Computed values

Within HSE06 hybrid DFT, V_O+NH near the interface of amorphous La<sub>2</sub>O<sub>3</sub> on amorphous SiO<sub>2</sub> (z = 1.8 Å into amorphous La<sub>2</sub>O<sub>3</sub>, with z = 0 at interface 1) (remark: one site in one model; the passivant doesn't stay bonded at the defect) is found to have a net spin moment (charge state +5) of 1 μB and a largest Hirshfeld spin of one atom, on N (charge state +5) of 0.49 μB.
Within HSE06 hybrid DFT, a Ga vacancy near the interface between Al<sub>2</sub>O<sub>3</sub> and As-terminated In<sub>0.5</sub>Ga<sub>0.5</sub>As(001) (8.4 Å toward the In<sub>0.5</sub>Ga<sub>0.5</sub>As interior from interface 2, at the lower, As-terminated (001) face of In<sub>0.5</sub>Ga<sub>0.5</sub>As against Al<sub>2</sub>O<sub>3</sub>, 4 As neighbour shell) (remark: one site in one model) is found to have a net spin moment (charge state -2) of 1 μB, a shortest distance across the vacancy, As-As (charge state -2) of 3.53 Å and a largest Hirshfeld spin of one atom, on As (charge state -2) of 0.32 μB.
one B atom on free-standing pristine monolayer 1H-WSe2 (at the transition state for passing through) was studied in HSE06-D3(BJ) on r2SCAN+rVV10 geometries (remark: bonds of the sheet break open; the top is no saddle, but the path's highest minimum), where its net spin moment equals 1 μB and its calculated gap between the filled and empty levels at Γ (in a periodic sheet of 81 atoms) equals 0.98 eV.
Within HSE06 hybrid DFT, As on Ga's site near the interface of Al2O3 on As-terminated GaAs(001) (5.2 Å into the GaAs from interface 2, the lower As-terminated (001) face of GaAs against Al2O3, at a site bonded to 4 As) (remark: one site in one model) is found to have a net spin moment (charge state 0) of 0.00 μB, a length of the As atom's shortest bond, to As (charge state 0) of 2.573 Å and an intrinsic atomic orbital (IAO) charge of the As atom (charge state 0) of 0.18 e.
Within HSE06 hybrid DFT, In-for-Si substitution near the interface of a-SiO<sub>2</sub> capping a-InGaZnO<sub>4</sub> (model 2) (interface 1, depth 5.7 Å into a-SiO<sub>2</sub>, 4 oxygen neighbors) (remark: one site in one model) is found to have a net spin moment (charge state -1) of 0.00 μB, a length of the In atom's shortest bond, to O (charge state -1) of 1.993 Å and an intrinsic atomic orbital (IAO) charge of the In atom (charge state -1) of 1.38 e.
an O vacancy with added NH near the interface of SiO2 on the polar faces of 4H-SiC (model 3) (depth 0.8 Å from interface 1 into amorphous SiO<sub>2</sub>, 4H-SiC Si face (0001)) was studied in HSE06 hybrid DFT (remark: one site in one model; the passivant doesn't stay bonded at the defect; its rebonding leaves an atom further out short of a bond), where its net spin moment (charge state +1) equals 1 μB and its largest Hirshfeld spin of one atom, on N (charge state +1) equals 0.70 μB.
Within HSE06 hybrid DFT, a regular Si-Si bond with added H and F near the interface of SiO2 on Si(001) (model 2) (1.9 Å into the Si from interface 1) (remark: one site in one model) is found to have a net spin moment (charge state 0) of 0.00 μB.
Within HSE06 hybrid DFT, V_O+NH near the interface of amorphous HfO<sub>2</sub> on amorphous SiO<sub>2</sub> (z = 1.2 Å into amorphous HfO<sub>2</sub>, with z = 0 at interface 1) (remark: one site in one model; its depth differs with its charge) is found to have a net spin moment (charge state +1) of 1 μB and a largest Hirshfeld spin of one atom, on N (charge state +1) of 0.74 μB.
Within HSE06 hybrid DFT, an O interstitial defect near the Al<sub>2</sub>O<sub>3</sub>–GaN(0001) interface (2.9 Å into amorphous Al<sub>2</sub>O<sub>3</sub> from interface 2 (N face, (000-1), of GaN against Al<sub>2</sub>O<sub>3</sub>), bonded to 2 Al + 1 O at charge 0 and to 4 Al at charge -2) (remark: one site in one model; its depth differs with its charge) is found to have a net spin moment (charge state -1) of 1 μB, a length of the O atom's shortest bond, to Al (charge state -1) of 1.904 Å, an intrinsic atomic orbital (IAO) charge of the O atom (charge state -1) of -0.52 e and a largest Hirshfeld spin of one atom, on O (charge state -1) of 0.69 μB.
Within HSE06 hybrid DFT, Hf on Si's site near the interface of Hf0.5Zr0.5O2/SiO2 on Si(001) (0.1 Å into the amorphous Hf0.5Zr0.5O2 from interface 2, the first interface of SiO2 with Hf0.5Zr0.5O2, at a site bonded to 4 O) (remark: one site in one model) is found to have a net spin moment (charge state -1) of 1 μB, a length of the Hf atom's shortest bond, to O (charge state -1) of 1.915 Å, an intrinsic atomic orbital (IAO) charge of the Hf atom (charge state -1) of 1.46 e and a largest Hirshfeld spin of one atom, on Zr (charge state -1) of 0.40 μB.
N_O near the interface of the SiO<sub>2</sub>-capped polar faces of Al<sub>0.25</sub>Ga<sub>0.75</sub>N (interface 1, a-SiO<sub>2</sub> on the metal face of Al<sub>0.25</sub>Ga<sub>0.75</sub>N(0001), 2.2 Å into the SiO<sub>2</sub>, site coordinated by 2 Si) was studied in HSE06 hybrid DFT (remark: one site in one model), where its net spin moment (charge state 0) equals 1 μB, its length of the N atom's shortest bond, to Si (charge state 0) equals 1.747 Å, its intrinsic atomic orbital (IAO) charge of the N atom (charge state 0) equals -0.78 e and its largest Hirshfeld spin of one atom, on N (charge state 0) equals 0.77 μB.
one Se guest atom on suspended monolayer graphene with a V<sub>2</sub> vacancy in which the 4 rim carbons are replaced by N (as landed) was studied in rev-vdW-DF2 on r2SCAN+rVV10 geometries (remark: the spin state depends on the k-mesh), where its net spin moment equals 0.67 μB.
Within rev-vdW-DF2 on r2SCAN+rVV10 geometries, one Ar atom on free-standing pristine monolayer 1H-WSe2 (at the transition state for passing through) (remark: bonds of the sheet break open; new bonds form within the sheet) is found to have a net spin moment of 2 μB.
one Br atom on free-standing monolayer h-BN with a Stone-Wales defect (the relaxed defect's two sides differ, and one is called the upper, where it lands from below) was studied in RPBE-D3(0) on r2SCAN+rVV10 geometries (remark: bonds of the sheet break open; new bonds form within the sheet; the atom heals the defect), where its net spin moment equals 1 μB.
Within HSE06 hybrid DFT, interstitial O near the interface of amorphous HfO2 on amorphous Al2O3 (1.5 Å into the amorphous Al2O3 from interface 1, bonded to 2 O at charge +2, bonded to 2 Al + 1 Hf at charge -2) (remark: one site in one model) is found to have a net spin moment (charge state -2) of 0.00 μB, a length of the O atom's shortest bond, to Al (charge state -2) of 1.791 Å and an intrinsic atomic orbital (IAO) charge of the O atom (charge state -2) of -0.88 e.
an N dangling bond (backed by three Ga) with added F near the interface of SiO2 on the polar faces of GaN (1.1 Å into the GaN from interface 2, the N face, (000-1), of GaN against SiO2) was studied in HSE06 hybrid DFT (remark: one site in one model; the passivant doesn't stay bonded at the defect; the defect moves or rebonds away from this site), where its net spin moment (charge state -1) equals 1 μB, its length of the F atom's shortest bond, to Si (charge state -1) equals 1.780 Å, its intrinsic atomic orbital (IAO) charge of the F atom (charge state -1) equals -0.53 e and its largest Hirshfeld spin of one atom, on N (charge state -1) equals 0.76 μB.
Within HSE06+D3(BJ), an O vacancy with 2 N in place of 2 O beside it near the interface of amorphous HfO2 on monolayer WS2 (1.1 Å into the amorphous HfO2 from interface 1) (remark: one site in one model; involves a charge at which two N have bonded as N2 or its anion; the defect moves or rebonds away from this site) is found to have a net spin moment (charge state +4) of 0.00 μB.
an N vacancy with added F near the interface of Si<sub>3</sub>N<sub>4</sub> on the polar faces of Al<sub>0.25</sub>Ga<sub>0.75</sub>N (1.4 Å into Al<sub>0.25</sub>Ga<sub>0.75</sub>N from its metal-face (0001) plane, which forms interface 1 with Si<sub>3</sub>N<sub>4</sub>) was studied in HSE06 hybrid DFT (remark: one site in one model), where its net spin moment (charge state +1) equals 1 μB, its length of the F atom's shortest bond, to Ga (charge state +1) equals 1.988 Å, its intrinsic atomic orbital (IAO) charge of the F atom (charge state +1) equals -0.43 e and its largest Hirshfeld spin of one atom, on Ga (charge state +1) equals 0.34 μB.
a lone Cl atom on free-standing 2D h-BN with a 6-atom ring vacancy, the pore rim of 6 atoms each carrying one H (as landed) was studied in rev-vdW-DF2 on r2SCAN+rVV10 geometries, where its net spin moment equals 1 μB.
V_Si near the Al<sub>2</sub>O<sub>3</sub>/4H-SiC(0001) interface (Si-terminated (0001) 4H-SiC/Al<sub>2</sub>O<sub>3</sub> interface 1, site 5.9 Å from it on the 4H-SiC side, bonded to 4 C) was studied in HSE06 hybrid DFT (remark: one site in one model), where its net spin moment (charge state -4) equals 0.00 μB and its shortest distance across the vacancy, C-C (charge state -4) equals 3.39 Å.
A Si dangling bond (backed by three Si, a centre of the Pb family) with added Cl near the interface of Si(001)/Si<sub>2</sub>N<sub>2</sub>O system (0.9 angstroms inside the silicon from interface 1) was studied in HSE06 hybrid DFT (remark: one site in one model), where its net spin moment (charge state 0) equals 0.00 μB, its length of the Cl atom's shortest bond, to Si (charge state 0) equals 2.093 Å and its intrinsic atomic orbital (IAO) charge of the Cl atom (charge state 0) equals -0.22 e.
Within HSE06+D3(BJ), a vacant oxygen site near the boundary between (001)-oriented SnO and its amorphous Al<sub>2</sub>O<sub>3</sub> overlayer (interface 2, depth 6.1 Å into a-Al<sub>2</sub>O<sub>3</sub>, 3 aluminum neighbors) (remark: one site in one model) is found to have a net spin moment (charge state +2) of 0.00 μB and a shortest distance across the vacancy, Al-Al (charge state +2) of 3.36 Å.
Within rev-vdW-DF2 on r2SCAN+rVV10 geometries, one P atom on free-standing monolayer h-BN with a single B vacancy whose 3 rim atoms are replaced by O (where it lands) is found to have a net spin moment of 3 μB.
Within RPBE-D3(0) on r2SCAN+rVV10 geometries, one Cl atom on free-standing graphene with a divacancy whose 4 rim atoms each carry one H (as landed) is found to have a net spin moment of 1 μB.
near-interface V_Ga, fully strained (pseudomorphic) Al<sub>0.5</sub>Ga<sub>0.5</sub>N on GaN(0001) (6.2 Å into the GaN from interface 1 (Ga-face (0001) GaN against Al<sub>0.5</sub>Ga<sub>0.5</sub>N), site bonded to 4 N) was studied in HSE06 hybrid DFT (remark: one site in one model; the defect moves or rebonds away from this site), where its net spin moment (charge state +4) equals 1 μB, its shortest distance across the vacancy, N-N (charge state +4) equals 1.43 Å and its largest Hirshfeld spin of one atom, on N (charge state +4) equals 0.41 μB.
a P vacancy near the interface between Al<sub>2</sub>O<sub>3</sub> and In-terminated InP(001) (IF 1, upper cation-terminated (001) InP face against Al<sub>2</sub>O<sub>3</sub>, depth 2.0 Å in InP, NN: 4 In) was studied in HSE06 hybrid DFT (remark: one site in one model), where its net spin moment (charge state +1) equals 0.00 μB and its shortest distance across the vacancy, In-In (charge state +1) equals 2.87 Å.
a near-interface O vacancy with 2 N substituted for 2 O beside it, for amorphous Al<sub>2</sub>O<sub>3</sub> on amorphous InGaZnO<sub>4</sub> (z = 0.4 Å into amorphous Al<sub>2</sub>O<sub>3</sub>, with z = 0 at interface 2) was studied in HSE06 hybrid DFT (remark: one site in one model; involves a charge at which two N have bonded as N2 or its anion), where its net spin moment (charge state +6) equals 0.00 μB.
interstitial H near the interface of pseudomorphic Ge on Si(001) (7.3 Å into the Ge from interface 1, bonded to 2 Ge at charge +1, bonded to 1 Ge at charge -1) was studied in HSE06 hybrid DFT (remark: one site in one model), where its net spin moment (charge state +1) equals 0.00 μB, its length of the H atom's shortest bond, to Ge (charge state +1) equals 1.636 Å and its intrinsic atomic orbital (IAO) charge of the H atom (charge state +1) equals -0.10 e.
near-interfacial V_O defect containing 2 added F atoms, a-HfO<sub>2</sub> on a-InGaZnO<sub>4</sub> (z = 5.7 Å into amorphous HfO<sub>2</sub>, with z = 0 at interface 1) was studied in HSE06 hybrid DFT (remark: one site in one model), where its net spin moment (charge state +2) equals 0.00 μB.
Within HSE06 hybrid DFT, N_O near the a-Al<sub>2</sub>O<sub>3</sub>/a-InGa<sub>3</sub>Zn<sub>2</sub>O<sub>8</sub> interface (6.3 Å deep in the a-InGa<sub>3</sub>Zn<sub>2</sub>O<sub>8</sub> layer measured from interface 1, bonded to 1 Ga, 2 In and 1 Zn) (remark: one site in one model) is found to have a net spin moment (charge state +4) of 1 μB, a length of the N atom's shortest bond, to O (charge state +4) of 1.301 Å, an intrinsic atomic orbital (IAO) charge of the N atom (charge state +4) of 0.13 e and a largest Hirshfeld spin of one atom, on N (charge state +4) of 0.52 μB.
Within HSE06 hybrid DFT, an N dangling bond (backed by two Si) with Se in place of the N near the interface of SiO2 on Si3N4 (z = 4.4 Å into amorphous Si<sub>3</sub>N<sub>4</sub>, with z = 0 at interface 1) (remark: one site in one model) is found to have a net spin moment (charge state +2) of 0.00 μB, a length of the Se atom's shortest bond, to N (charge state +2) of 2.032 Å and an intrinsic atomic orbital (IAO) charge of the Se atom (charge state +2) of 0.03 e.
Within HSE06 hybrid DFT, interstitial H at the interface between SiO<sub>2</sub> and Si<sub>0.5</sub>Ge<sub>0.5</sub>(001) strained to the Si lattice (0.6 Å from interface 1 in a-SiO<sub>2</sub>, bonded to 1 Si for q = +1 and to 1 Si for q = -1) (remark: one site in one model; its rebonding leaves an atom further out short of a bond) is found to have a net spin moment (charge state -1) of 0.00 μB, a length of the H atom's shortest bond, to Si (charge state -1) of 1.483 Å and an intrinsic atomic orbital (IAO) charge of the H atom (charge state -1) of -0.16 e.